Computed values

Within DFT-PBEsol, Ti2TaGe3 (space group Cmmm, orthorhombic) is found to have an E_form of -0.42 eV/atom. Within DFT-PBEsol, Mg3CoAu2 (space group P4/mmm, tetragonal) is found to have an E_form of -0.30 eV/atom. Within DFT (r2SCAN), NaBrF6 (space group R-3m) is found to have an E_form of -1.50 eV/atom. LiGaSe2 (LGSe) (space group P4/nmm, tetragonal) (Pccm chemical order, 0% hetero-pairs) was studied in RPA@r²SCAN, where its E_form equals -0.57 eV/atom. CaZr4N5 (space group I4/m, tetragonal) was studied in hybrid DFT (HSE06), where its E_form equals -1.73 eV/atom. Within MS-PBEl, C4H10S (space group P1, triclinic) (remark: doubtful: it includes the strain energy of another functional's geometry) is found to have an E_form of -0.18 eV/atom. Within MACE-MPA-0 (machine-learned potential), W2AgTe4 (space group P3m1, trigonal) (remark: doubtful: it includes the strain energy of another functional's geometry) is found to have an E_form of 0.03 eV/atom. NbWHf2Te8 (space group Pmm2, orthorhombic) was studied in r²SCAN+rVV10, where its E_form equals -0.53 eV/atom. Ga2Al4P3Sb3 (space group P-4m2, tetragonal) was studied in DFT (r2SCAN), where its E_form equals -0.38 eV/atom. ZrSnPt2Se8 (space group C2/m, monoclinic) was studied in r²SCAN+rVV10, where its E_form equals -0.70 eV/atom. Within DFT (LDA), Pb3SSe2 (space group P-3m1) (remark: doubtful: it includes the strain energy of another functional's geometry) is found to have an E_form of -0.54 eV/atom. Within DFT (LDA), C50H48N6O2 (space group P-1, triclinic) (remark: doubtful: it includes the strain energy of another functional's geometry) is found to have an E_form of -0.06 eV/atom. Within DFT (r2SCAN), CuGeP2 (space group Ama2, orthorhombic) is found to have an E_form of -0.08 eV/atom. GaAl2Sb3 (space group P3m1) (P3m1 order with 17% unlike pairs) was studied in DFT (r2SCAN), where its E_form equals -0.24 eV/atom. AgCu3In3 (space group I4mm, tetragonal) was studied in DFT-PBEsol, where its E_form equals 0.08 eV/atom. ScRh2CuB (space group P4/mmm, tetragonal) was studied in PET-OMat-S (machine-learned potential), where its E_form equals -0.57 eV/atom.